Calculated properties

r2SCAN+rVV10 gives NaSnBiAs2 (R3m) a formation energy of -0.28 eV per atom.